ωB97M-V/SMD//B3LYP-D4 predicts that the aqueous cleavage of the Sn-O bond of Sn(OH)3-OSn(OH)3 (a cluster model of SnO2) by OH⁻ (1 further explicit water, etchant at 1 mol/L, hydrolysis) (remark: this method missed its lab check; the change with temperature is unreliable; the metal has fewer neighbors than in many solids, so may react far more easily than its film; the metal may hold too few waters; with so few waters the separated reactants lie too high, so the etchant seems too reactive; ωB97M-V's barriers on metals are below measured ones; forms with a further bridge, which can be much lower, were left out) has a Gibbs free energy of activation ΔG‡ at 80 °C for the greatest climb from the reactants or any previously reached minimum of 47.9 kJ/mol and a lg(k/s⁻¹) per bond from Eyring theory at 80 °C and c(etchant) = 1 mol/L of 5.8.
ωB97M-V/SMD//B3LYP-D4 gives the aqueous cleavage of the Si-N bond of Si(OH)2-NH in the ring Si(OH)2NH(SiH2NH)2 (a cluster model of silicon nitride) by F⁻ (1 M etchant, 3 more waters treated explicitly, associative channel) (remark: this method missed its lab check; the change with temperature is unreliable; ωB97M-V's Si-N barriers are far below those from measured etch rates) a Gibbs free energy of activation ΔG‡ at 80 °C for the greatest climb from the reactants or any previously reached minimum of 81.2 kJ/mol and a lg(k/s⁻¹) per bond from Eyring theory at 80 °C and c(etchant) = 1 mol/L of 0.9.
ωB97M-V/SMD//B3LYP-D4 predicts that the aqueous cleavage of the Si-O bond of Si(OH)2F-OSiH3 (a cluster model of SiO2) by acid hydrolysis with H3O⁺ (3 further explicit waters, etchant at 1 mol/L, associative path) (remark: this method missed its lab check; the change with temperature is unreliable; probably too high, as the hydronium must stay beside the bond) has a Gibbs free energy of activation ΔG‡ at 80 °C for the greatest climb from the reactants or any previously reached minimum of 98.5 kJ/mol, a lg(k/s⁻¹) per bond from Eyring theory at 80 °C and c(etchant) = 1 mol/L of -1.7, a Gibbs free energy of activation ΔG‡ at 160 °C for the greatest climb from the reactants or any previously reached minimum of 116.9 kJ/mol and a lg(k/s⁻¹) per bond from Eyring theory at 160 °C and c(etchant) = 1 mol/L of -1.1.
ωB97M-V/SMD//B3LYP-D4 predicts that aqueous-phase scission of the silicon–germanium bond in SiH(GeH3)2-GeH3 (a molecular model for SiGe) by the F⁻ ion (1 M etchant, 3 more waters treated explicitly, associative channel) (remark: this method missed its lab check; the change with temperature is unreliable; ωB97M-V's barriers for Ge and SiGe are far above those from measured etch rates) has a Gibbs free energy of activation ΔG‡ at 80 °C for the greatest climb from the reactants or any previously reached minimum of 103.4 kJ/mol and a lg(k/s⁻¹) per bond from Eyring theory at 80 °C and c(etchant) = 1 mol/L of -2.4.
ωB97M-V/SMD//B3LYP-D4 predicts that Ge-H scission by F⁻(aq) (SiGe model cluster: GeH(SiH3)2-H) (adduct-free direct pathway, 1 M etchant, 3 added explicit waters) (remark: this method missed its lab check; the change with temperature is unreliable; ωB97M-V's barriers for Ge and SiGe are far above those from measured etch rates) has a Gibbs free energy of activation ΔG‡ at 80 °C for the greatest climb from the reactants or any previously reached minimum of 192.1 kJ/mol and a lg(k/s⁻¹) per bond from Eyring theory at 80 °C and c(etchant) = 1 mol/L of -15.5.
ωB97M-V/SMD//B3LYP-D4 predicts that Si-C bond breaking by OH⁻ in the water-solvated SiF3-CH3 cluster model of a low-permittivity organosilicate (no further explicit waters, etchant at 1 mol/L, associative path) (remark: this method missed its lab check; the change with temperature is unreliable; with so few waters the separated reactants lie too high, so the etchant seems too reactive) has a Gibbs free energy of activation ΔG‡ at 80 °C for the greatest climb from the reactants or any previously reached minimum of 152.4 kJ/mol and a lg(k/s⁻¹) per bond from Eyring theory at 80 °C and c(etchant) = 1 mol/L of -9.7.
ωB97M-V/SMD//B3LYP-D4 predicts that hydrolytic Si–O cleavage facilitated by aqueous H2PO4⁻ in a Si(OSiH3)2(OH)-OSiH3 cluster representing SiO2 (1 M etchant, 3 more waters treated explicitly, associative channel) (remark: this method missed its lab check; the change with temperature is unreliable) has a Gibbs free energy of activation ΔG‡ at 80 °C for the greatest climb from the reactants or any previously reached minimum of 70.6 kJ/mol, a lg(k/s⁻¹) per bond from Eyring theory at 80 °C and c(etchant) = 1 mol/L of 2.4, a Gibbs free energy of activation ΔG‡ at 160 °C for the greatest climb from the reactants or any previously reached minimum of 89.0 kJ/mol and a lg(k/s⁻¹) per bond from Eyring theory at 160 °C and c(etchant) = 1 mol/L of 2.2.
ωB97M-V/SMD//B3LYP-D4 gives the aqueous cleavage of the B-O bond of [B(OH)F2-OSiH3]⁻ (a cluster model of borosilicate glass) by H3PO4 (3 further explicit waters, etchant at 1 mol/L, dissociative path) (remark: this method missed its lab check; the change with temperature is unreliable; rough, as its top isn't a saddle) a Gibbs free energy of activation ΔG‡ at 80 °C for the greatest climb from the reactants or any previously reached minimum of 70.8 kJ/mol, a lg(k/s⁻¹) per bond from Eyring theory at 80 °C and c(etchant) = 1 mol/L of 2.4, a Gibbs free energy of activation ΔG‡ at 160 °C for the greatest climb from the reactants or any previously reached minimum of 85.8 kJ/mol and a lg(k/s⁻¹) per bond from Eyring theory at 160 °C and c(etchant) = 1 mol/L of 2.6.
ωB97M-V/SMD//B3LYP-D4 predicts that acid hydrolysis of the Si–Cl bond in Si(OH)3-Cl by aqueous H3O⁺ (1 M etchant, 3 more waters treated explicitly, associative channel) (remark: this method missed its lab check; the change with temperature is unreliable; probably too high, as the hydronium must stay beside the bond) has a Gibbs free energy of activation ΔG‡ at 80 °C for the greatest climb from the reactants or any previously reached minimum of 76.1 kJ/mol, a lg(k/s⁻¹) per bond from Eyring theory at 80 °C and c(etchant) = 1 mol/L of 1.6, a Gibbs free energy of activation ΔG‡ at 160 °C for the greatest climb from the reactants or any previously reached minimum of 92.6 kJ/mol and a lg(k/s⁻¹) per bond from Eyring theory at 160 °C and c(etchant) = 1 mol/L of 1.8.
ωB97M-V/SMD//B3LYP-D4 gives the aqueous cleavage of the Si-Si bond of SiH2(OH)-SiH(SiH3)2 (a cluster model of silicon) by OH⁻ (3 further explicit waters, etchant at 1 mol/L, direct path with no adduct) (remark: this method missed its lab check; the change with temperature is unreliable) a Gibbs free energy of activation ΔG‡ at 80 °C for the greatest climb from the reactants or any previously reached minimum of 72.6 kJ/mol and a lg(k/s⁻¹) per bond from Eyring theory at 80 °C and c(etchant) = 1 mol/L of 2.1.
ωB97M-V/SMD//B3LYP-D4 gives the Si-N cleavage reaction in silicon nitride wet etching by aqueous H2F3⁻ (model cluster Si(OH)3-NH2) (1 M etchant, 3 more waters treated explicitly, associative channel) (remark: this method missed its lab check; the change with temperature is unreliable; ωB97M-V's Si-N barriers are far below those from measured etch rates) a Gibbs free energy of activation ΔG‡ at 80 °C for the greatest climb from the reactants or any previously reached minimum of 27.2 kJ/mol and a lg(k/s⁻¹) per bond from Eyring theory at 80 °C and c(etchant) = 1 mol/L of 8.8.
ωB97M-V/SMD//B3LYP-D4 gives the aqueous Ga(OH)2(H2O)-NHGa(OH)2(H2O) + HCl reaction (Ga–N cleavage, GaN cluster model) (route starting with metal binding of the new group, in 1 M pre-associated etchant with 3 extra explicit solvent waters) (remark: this method missed its lab check; the change with temperature is unreliable; the metal has fewer neighbors than in many solids, so may react far more easily than its film; the metal may hold too few waters; ωB97M-V's barriers on metals are below measured ones; forms with a further bridge, which can be much lower, were left out) a Gibbs free energy of activation ΔG‡ at 80 °C for the greatest climb from the reactants or any previously reached minimum of 54.6 kJ/mol and a common logarithm of the transition-state theory (TST) rate per bond per second with 1 molar pre-associated etchant at 80 °C of 4.8.
ωB97M-V/SMD//B3LYP-D4 gives OH⁻-induced splitting of Si(OH)2F-OSi(OH)3 (SiO2 model cluster) at its Si–O bond under aqueous conditions (1 further explicit water, etchant at 1 mol/L, associative path) (remark: this method missed its lab check; the change with temperature is unreliable; with so few waters the separated reactants lie too high, so the etchant seems too reactive) a Gibbs free energy of activation ΔG‡ at 80 °C for the greatest climb from the reactants or any previously reached minimum of 39.3 kJ/mol and a lg(k/s⁻¹) per bond from Eyring theory at 80 °C and c(etchant) = 1 mol/L of 7.1.
ωB97M-V/SMD//B3LYP-D4 gives the aqueous cleavage of the Si-O bond of Si(CH3)3-OSiH3 (a cluster model of a low-k organosilicate) by water (helped by acetic acid) (adduct-free direct pathway, 1 M etchant, 3 added explicit waters) (remark: this method missed its lab check; the change with temperature is unreliable) a Gibbs free energy of activation ΔG‡ at 80 °C for the greatest climb from the reactants or any previously reached minimum of 110.7 kJ/mol and a lg(k/s⁻¹) per bond from Eyring theory at 80 °C and c(etchant) = 1 mol/L of -3.5.
ωB97M-V/SMD//B3LYP-D4 predicts that the aqueous etch step in which water, assisted by H3PO4, cleaves the Si-Si bond of the Si cluster model SiH(SiH3)(OH)-SiH3 (1 M etchant, 3 more waters treated explicitly, associative channel) (remark: this method missed its lab check; the change with temperature is unreliable) has a Gibbs free energy of activation ΔG‡ at 80 °C for the greatest climb from the reactants or any previously reached minimum of 117.0 kJ/mol, a lg(k/s⁻¹) per bond from Eyring theory at 80 °C and c(etchant) = 1 mol/L of -4.4, a Gibbs free energy of activation ΔG‡ at 160 °C for the greatest climb from the reactants or any previously reached minimum of 133.7 kJ/mol and a lg(k/s⁻¹) per bond from Eyring theory at 160 °C and c(etchant) = 1 mol/L of -3.2.
ωB97M-V/SMD//B3LYP-D4 predicts that the aqueous cleavage of the Si-F bond of Si(OSiH3)3-F (a cluster model of fluorinated SiO2) by OH⁻ (1 M etchant, 3 more waters treated explicitly, associative channel) (remark: this method missed its lab check; the change with temperature is unreliable; rough, as its top isn't a saddle) has a Gibbs free energy of activation ΔG‡ at 80 °C for the greatest climb from the reactants or any previously reached minimum of 54.2 kJ/mol and a lg(k/s⁻¹) per bond from Eyring theory at 80 °C and c(etchant) = 1 mol/L of 4.8.
ωB97M-V/SMD//B3LYP-D4 predicts that F⁻-induced Si–Si bond scission in the silicon model cluster Si(OH)2F–SiH3 in water (1 M etchant, 3 more waters treated explicitly, associative channel) (remark: this method missed its lab check; the change with temperature is unreliable) has a Gibbs free energy of activation ΔG‡ at 80 °C for the greatest climb from the reactants or any previously reached minimum of 59.7 kJ/mol and a lg(k/s⁻¹) per bond from Eyring theory at 80 °C and c(etchant) = 1 mol/L of 4.0.
ωB97M-V/SMD//B3LYP-D4 gives aqueous-phase scission of the germanium–silicon bond in GeH(OH)2-SiH3 (a molecular model for SiGe) by the F⁻ ion (1 M etchant, 3 more waters treated explicitly, associative channel) (remark: this method missed its lab check; the change with temperature is unreliable; ωB97M-V's barriers for Ge and SiGe are far above those from measured etch rates) a Gibbs free energy of activation ΔG‡ at 80 °C for the greatest climb from the reactants or any previously reached minimum of 142.2 kJ/mol and a lg(k/s⁻¹) per bond from Eyring theory at 80 °C and c(etchant) = 1 mol/L of -8.2.
ωB97M-V/SMD//B3LYP-D4 predicts that Si-N bond breaking by H2O (aqueous, Si3N4 cluster model Si(NHSiH3)3-NH2) (+3 explicit H2O, pure H2O, associative) (remark: this method missed its lab check; the change with temperature is unreliable; ωB97M-V's Si-N barriers are far below those from measured etch rates) has a Gibbs free energy of activation ΔG‡ at 80 °C for the greatest climb from the reactants or any previously reached minimum of 99.2 kJ/mol, a log10 of the Eyring rate constant per bond (s⁻¹) in pure water at 80 °C of -1.8, a Gibbs free energy of activation ΔG‡ at 160 °C for the greatest climb from the reactants or any previously reached minimum of 114.2 kJ/mol and a log10 of the Eyring rate constant per bond (s⁻¹) in pure water at 160 °C of -0.8.
ωB97M-V/SMD//B3LYP-D4 gives Ge–H bond rupture by F⁻(aq) in the Ge model cluster GeH(GeH3)2–H (adduct-free direct pathway, 1 M etchant, 4 added explicit waters) (remark: this method missed its lab check; the change with temperature is unreliable; ωB97M-V's barriers for Ge and SiGe are far above those from measured etch rates) a Gibbs free energy of activation ΔG‡ at 80 °C for the greatest climb from the reactants or any previously reached minimum of 181.1 kJ/mol and a lg(k/s⁻¹) per bond from Eyring theory at 80 °C and c(etchant) = 1 mol/L of -13.9.
ωB97M-V/SMD//B3LYP-D4 predicts that the aqueous cleavage of the Si-H bond of Si(SiH3)3-H (a cluster model of silicon) by water (helped by F⁻) (1 M etchant, 3 more waters treated explicitly, associative channel) (remark: this method missed its lab check; the change with temperature is unreliable) has a Gibbs free energy of activation ΔG‡ at 80 °C for the greatest climb from the reactants or any previously reached minimum of 140.5 kJ/mol and a lg(k/s⁻¹) per bond from Eyring theory at 80 °C and c(etchant) = 1 mol/L of -7.9.
ωB97M-V/SMD//B3LYP-D4 gives aqueous Si–Si hydrolysis of the silicon model cluster Si(SiH3)2(OH)–SiH3 (+6 explicit H2O, pure H2O, associative) (remark: this method missed its lab check; the change with temperature is unreliable) a Gibbs free energy of activation ΔG‡ at 80 °C for the greatest climb from the reactants or any previously reached minimum of 106.7 kJ/mol, a log10 of the Eyring rate constant per bond (s⁻¹) in pure water at 80 °C of -2.9, a Gibbs free energy of activation ΔG‡ at 160 °C for the greatest climb from the reactants or any previously reached minimum of 123.4 kJ/mol and a log10 of the Eyring rate constant per bond (s⁻¹) in pure water at 160 °C of -1.9.
ωB97M-V/SMD//B3LYP-D4 predicts that the Si(SiH3)(OH)2-H + HO2⁻ reaction (aqueous Si-H oxidation, cluster model of Si) (reactants plus 3 explicit H2O, etchant conc. 1 M, multistep oxidative route) (remark: this method missed its lab check; the change with temperature is unreliable) has a Gibbs free energy of activation ΔG‡ at 80 °C for the greatest climb from the reactants or any previously reached minimum of 65.1 kJ/mol and a lg(k/s⁻¹) per bond from Eyring theory at 80 °C and c(etchant) = 1 mol/L of 3.2.
ωB97M-V/SMD//B3LYP-D4 predicts that the aqueous cleavage of the Sn-O bond of Sn(OH)3-OSi(OH)3 (a cluster model of a silicate of Sn) by HF (3 further explicit waters, etchant at 1 mol/L, a path on which the metal first binds the new group) (remark: this method missed its lab check; the change with temperature is unreliable; the metal has fewer neighbors than in many solids, so may react far more easily than its film; the metal may hold too few waters; ωB97M-V's barriers on metals are below measured ones; forms with a further bridge, which can be much lower, were left out) has a free energy of activation ΔG_act (80 °C, max. rise from reactants or any prior minimum, even off-path) of 48.8 kJ/mol and a lg(k/s⁻¹) per bond from Eyring theory at 80 °C and c(etchant) = 1 mol/L of 5.6.